crystal	space group	case	theory	remark	result
BaAl₂Si₂	Pnma	DFT-r2SCAN optimised structure, b0 < a0 < c0	DFT-PBEsol	-	ballistic conductance per unit area across the (111) plane 0.0898 ×10¹⁵ S/m²
BaPt	P6₃/mmc	structure optimized with r2SCAN	DFT-HSE06	-	ballistic conductance per unit area across the (0001) plane 0.126 ×10¹⁵ S/m²; ballistic conductance per unit area across the (101̄0) plane 0.140 ×10¹⁵ S/m²; ballistic conductance per unit area across the (112̄0) plane 0.140 ×10¹⁵ S/m²; ballistic conductance per unit area across the (101̄1) plane 0.144 ×10¹⁵ S/m²
PdGa5	I4/mcm	r2SCAN structure	DFT-PBEsol	-	ballistic conductance per unit area across the (001) plane 0.586 ×10¹⁵ S/m²; ballistic conductance per unit area across the (100) plane 0.323 ×10¹⁵ S/m²; ballistic conductance per unit area across the (110) plane 0.315 ×10¹⁵ S/m²; ballistic conductance per unit area across the (101) plane 0.433 ×10¹⁵ S/m²; ballistic conductance per unit area across the (111) plane 0.399 ×10¹⁵ S/m²
TaSn₂	Fddd	structure optimized with r2SCAN, axes chosen so that c > b > a	LAK	-	ballistic conductance per unit area across the (111) plane 0.408 ×10¹⁵ S/m²
SrPdAs	P6₃/mmc	structure optimized with r2SCAN	DFT-r2SCAN	-	ballistic conductance per unit area across the (0001) plane 0.128 ×10¹⁵ S/m²; ballistic conductance per unit area across the (101̄0) plane 0.543 ×10¹⁵ S/m²; ballistic conductance per unit area across the (112̄0) plane 0.561 ×10¹⁵ S/m²; ballistic conductance per unit area across the (101̄1) plane 0.508 ×10¹⁵ S/m²
SrCu₂Si₂	I4/mmm	-	DFT-r2SCAN	not checked against measurements	ballistic conductance per unit area across the (001) plane 0.665 ×10¹⁵ S/m²; ballistic conductance per unit area across the (100) plane 0.568 ×10¹⁵ S/m²; ballistic conductance per unit area across the (110) plane 0.552 ×10¹⁵ S/m²; ballistic conductance per unit area across the (101) plane 0.587 ×10¹⁵ S/m²; ballistic conductance per unit area across the (111) plane 0.563 ×10¹⁵ S/m²; orientation-averaged ballistic conductance per unit area 0.600 ×10¹⁵ S/m²
B2 YIn	Pm-3m	r2SCAN structure	DFT-PBEsol	-	ballistic conductance per unit area across the (001) plane 0.338 ×10¹⁵ S/m²; ballistic conductance per unit area across the (110) plane 0.352 ×10¹⁵ S/m²; ballistic conductance per unit area across the (111) plane 0.349 ×10¹⁵ S/m²
Nb4CoSi	P4/mcc	r2SCAN structure	DFT-r2SCAN	-	ballistic conductance per unit area across the (001) plane 0.519 ×10¹⁵ S/m²; ballistic conductance per unit area across the (100) plane 0.420 ×10¹⁵ S/m²; ballistic conductance per unit area across the (110) plane 0.424 ×10¹⁵ S/m²; ballistic conductance per unit area across the (101) plane 0.489 ×10¹⁵ S/m²; ballistic conductance per unit area across the (111) plane 0.476 ×10¹⁵ S/m²
Sc₃NiC₄	Immm	structure optimized with r2SCAN, axes chosen so that c > b > a	DFT-HSE06	-	ballistic conductance per unit area across the (111) plane 0.278 ×10¹⁵ S/m²
CaAuGa	Pnma	DFT-r2SCAN optimised structure, b0 < a0 < c0	DFT-r2SCAN	-	ballistic conductance per unit area across the (111) plane 0.416 ×10¹⁵ S/m²
SrPd₂Si₂	I4/mmm	structure optimized with r2SCAN	DFT-r2SCAN	-	ballistic conductance per unit area across the (001) plane 0.623 ×10¹⁵ S/m²; ballistic conductance per unit area across the (100) plane 0.693 ×10¹⁵ S/m²; ballistic conductance per unit area across the (110) plane 0.669 ×10¹⁵ S/m²; ballistic conductance per unit area across the (101) plane 0.696 ×10¹⁵ S/m²; ballistic conductance per unit area across the (111) plane 0.684 ×10¹⁵ S/m²
fcc gold	-	structure optimized with r2SCAN	r2SCAN + SOC	-	ballistic conductance per unit area across the (001) plane 0.865 ×10¹⁵ S/m²; ballistic conductance per unit area across the (110) plane 0.900 ×10¹⁵ S/m²; ballistic conductance per unit area across the (111) plane 0.841 ×10¹⁵ S/m²
LaRu₂Al₂B	P4/mmm	structure optimized with r2SCAN	DFT-PBEsol	-	ballistic conductance per unit area across the (001) plane 0.350 ×10¹⁵ S/m²; ballistic conductance per unit area across the (100) plane 0.278 ×10¹⁵ S/m²; ballistic conductance per unit area across the (110) plane 0.271 ×10¹⁵ S/m²; ballistic conductance per unit area across the (101) plane 0.321 ×10¹⁵ S/m²; ballistic conductance per unit area across the (111) plane 0.303 ×10¹⁵ S/m²
PdBe₁₂	I4/mmm	structure optimized with r2SCAN	DFT-r2SCAN	-	ballistic conductance per unit area across the (001) plane 0.416 ×10¹⁵ S/m²; ballistic conductance per unit area across the (100) plane 0.322 ×10¹⁵ S/m²; ballistic conductance per unit area across the (110) plane 0.303 ×10¹⁵ S/m²; ballistic conductance per unit area across the (101) plane 0.404 ×10¹⁵ S/m²; ballistic conductance per unit area across the (111) plane 0.394 ×10¹⁵ S/m²
C15 HfW2	Fd-3m	r2SCAN structure	LAK	-	ballistic conductance per unit area across the (001) plane 0.419 ×10¹⁵ S/m²; ballistic conductance per unit area across the (110) plane 0.430 ×10¹⁵ S/m²; ballistic conductance per unit area across the (111) plane 0.432 ×10¹⁵ S/m²
Pd₂Zn	Pnma	DFT-r2SCAN optimised structure, b0 < a0 < c0	DFT-r2SCAN	-	ballistic conductance per unit area across the (111) plane 0.435 ×10¹⁵ S/m²
Mg₂Rh₅GeB₂	P4/mbm	structure optimized with r2SCAN	LAK	-	ballistic conductance per unit area across the (001) plane 0.315 ×10¹⁵ S/m²; ballistic conductance per unit area across the (100) plane 0.223 ×10¹⁵ S/m²; ballistic conductance per unit area across the (110) plane 0.222 ×10¹⁵ S/m²; ballistic conductance per unit area across the (101) plane 0.308 ×10¹⁵ S/m²; ballistic conductance per unit area across the (111) plane 0.303 ×10¹⁵ S/m²
D022 Al3Nb	I4/mmm	D022 structure	LAK	not checked against measurements	ballistic conductance per unit area across the (001) plane 0.105 ×10¹⁵ S/m²; ballistic conductance per unit area across the (100) plane 0.0827 ×10¹⁵ S/m²; ballistic conductance per unit area across the (110) plane 0.0806 ×10¹⁵ S/m²; ballistic conductance per unit area across the (101) plane 0.0911 ×10¹⁵ S/m²; ballistic conductance per unit area across the (111) plane 0.0866 ×10¹⁵ S/m²; orientation-averaged ballistic conductance per unit area 0.0942 ×10¹⁵ S/m²
NbPd₂	Immm	structure optimized with r2SCAN, axes chosen so that c > b > a	r2SCAN + SOC	-	ballistic conductance per unit area across the (001) plane 0.585 ×10¹⁵ S/m²; ballistic conductance per unit area across the (100) plane 1.06 ×10¹⁵ S/m²; ballistic conductance per unit area across the (010) plane 0.920 ×10¹⁵ S/m²; ballistic conductance per unit area across the (110) plane 1.03 ×10¹⁵ S/m²; ballistic conductance per unit area across the (101) plane 1.04 ×10¹⁵ S/m²; ballistic conductance per unit area across the (011) plane 0.871 ×10¹⁵ S/m²
ordered PtCd₀.₅Zn₀.₅	P4/mmm	-	RPBE	not checked against measurements	ballistic conductance per unit area across the (001) plane 0.713 ×10¹⁵ S/m²; ballistic conductance per unit area across the (100) plane 0.618 ×10¹⁵ S/m²; ballistic conductance per unit area across the (110) plane 0.557 ×10¹⁵ S/m²; ballistic conductance per unit area across the (101) plane 0.603 ×10¹⁵ S/m²; ballistic conductance per unit area across the (111) plane 0.577 ×10¹⁵ S/m²; orientation-averaged ballistic conductance per unit area 0.620 ×10¹⁵ S/m²
La2Au	Pnma	r2SCAN structure, axes b < a < c	DFT-PBEsol	-	ballistic conductance per unit area across the (001) plane 0.248 ×10¹⁵ S/m²; ballistic conductance per unit area across the (100) plane 0.374 ×10¹⁵ S/m²; ballistic conductance per unit area across the (010) plane 0.400 ×10¹⁵ S/m²; ballistic conductance per unit area across the (110) plane 0.412 ×10¹⁵ S/m²; ballistic conductance per unit area across the (101) plane 0.345 ×10¹⁵ S/m²; ballistic conductance per unit area across the (011) plane 0.382 ×10¹⁵ S/m²
ZrPt	Cmcm	crystal structure from r2SCAN, cell edges a, c, b in order of increasing length	DFT-PBEsol	the lattice has imaginary phonons at 295 K in one or more functionals	ballistic conductance per unit area across the (001) plane 0.358 ×10¹⁵ S/m²; ballistic conductance per unit area across the (100) plane 0.497 ×10¹⁵ S/m²; ballistic conductance per unit area across the (010) plane 0.393 ×10¹⁵ S/m²; ballistic conductance per unit area across the (110) plane 0.491 ×10¹⁵ S/m²; ballistic conductance per unit area across the (101) plane 0.481 ×10¹⁵ S/m²; ballistic conductance per unit area across the (011) plane 0.357 ×10¹⁵ S/m²
SrCu₂Sb₂	P4/nmm	structure optimized with r2SCAN	r2SCAN + SOC	-	ballistic conductance per unit area across the (001) plane 0.157 ×10¹⁵ S/m²; ballistic conductance per unit area across the (100) plane 0.476 ×10¹⁵ S/m²; ballistic conductance per unit area across the (110) plane 0.415 ×10¹⁵ S/m²; ballistic conductance per unit area across the (101) plane 0.443 ×10¹⁵ S/m²; ballistic conductance per unit area across the (111) plane 0.403 ×10¹⁵ S/m²
LuPtAl	Pnma	DFT-r2SCAN optimised structure, b0 < a0 < c0	r2SCAN + SOC	-	ballistic conductance per unit area across the (001) plane 0.249 ×10¹⁵ S/m²; ballistic conductance per unit area across the (100) plane 0.382 ×10¹⁵ S/m²; ballistic conductance per unit area across the (010) plane 0.419 ×10¹⁵ S/m²; ballistic conductance per unit area across the (110) plane 0.417 ×10¹⁵ S/m²; ballistic conductance per unit area across the (101) plane 0.356 ×10¹⁵ S/m²; ballistic conductance per unit area across the (011) plane 0.386 ×10¹⁵ S/m²
LiIrB	Fddd	structure optimized with r2SCAN, axes chosen so that c > b > a	LAK	-	ballistic conductance per unit area across the (111) plane 0.139 ×10¹⁵ S/m²
ScCu₂	I4/mmm	structure optimized with r2SCAN	LAK	-	ballistic conductance per unit area across the (001) plane 0.451 ×10¹⁵ S/m²; ballistic conductance per unit area across the (100) plane 0.518 ×10¹⁵ S/m²; ballistic conductance per unit area across the (110) plane 0.561 ×10¹⁵ S/m²; ballistic conductance per unit area across the (101) plane 0.523 ×10¹⁵ S/m²; ballistic conductance per unit area across the (111) plane 0.554 ×10¹⁵ S/m²
La₂Ir₇	R3̄m	structure optimized with r2SCAN	LAK	-	ballistic conductance per unit area across the (0001) plane 0.374 ×10¹⁵ S/m²; ballistic conductance per unit area across the (101̄0) plane 0.484 ×10¹⁵ S/m²; ballistic conductance per unit area across the (112̄0) plane 0.492 ×10¹⁵ S/m²; ballistic conductance per unit area across the (101̄1) plane 0.484 ×10¹⁵ S/m²
MoBe₁₂	I4/mmm	structure optimized with r2SCAN	r2SCAN + SOC	-	ballistic conductance per unit area across the (001) plane 0.424 ×10¹⁵ S/m²; ballistic conductance per unit area across the (100) plane 0.297 ×10¹⁵ S/m²; ballistic conductance per unit area across the (110) plane 0.311 ×10¹⁵ S/m²; ballistic conductance per unit area across the (101) plane 0.397 ×10¹⁵ S/m²; ballistic conductance per unit area across the (111) plane 0.381 ×10¹⁵ S/m²
LuZn₂	Imma	structure optimized with r2SCAN, axes chosen so that c > b > a	r2SCAN + SOC	-	ballistic conductance per unit area across the (111) plane 0.564 ×10¹⁵ S/m²
FeB-type hafnium monosilicide	-	r2SCAN-optimized geometry with lattice parameters b < c < a	r2SCAN + SOC	-	ballistic conductance per unit area across the (001) plane 0.162 ×10¹⁵ S/m²; ballistic conductance per unit area across the (100) plane 0.188 ×10¹⁵ S/m²; ballistic conductance per unit area across the (010) plane 0.203 ×10¹⁵ S/m²; ballistic conductance per unit area across the (110) plane 0.197 ×10¹⁵ S/m²; ballistic conductance per unit area across the (101) plane 0.175 ×10¹⁵ S/m²; ballistic conductance per unit area across the (011) plane 0.194 ×10¹⁵ S/m²
Li₂PtGa	F4̄3m	-	DFT-HSE06	not checked against measurements	ballistic conductance per unit area across the (001) plane 0.915 ×10¹⁵ S/m²; ballistic conductance per unit area across the (110) plane 0.867 ×10¹⁵ S/m²; ballistic conductance per unit area across the (111) plane 0.866 ×10¹⁵ S/m²; orientation-averaged ballistic conductance per unit area 0.883 ×10¹⁵ S/m²
Sr₃Hg₂	P4/mbm	structure optimized with r2SCAN	DFT-HSE06	a lower, magnetic state may exist	ballistic conductance per unit area across the (001) plane 0.358 ×10¹⁵ S/m²; ballistic conductance per unit area across the (100) plane 0.274 ×10¹⁵ S/m²; ballistic conductance per unit area across the (110) plane 0.296 ×10¹⁵ S/m²; ballistic conductance per unit area across the (101) plane 0.367 ×10¹⁵ S/m²; ballistic conductance per unit area across the (111) plane 0.372 ×10¹⁵ S/m²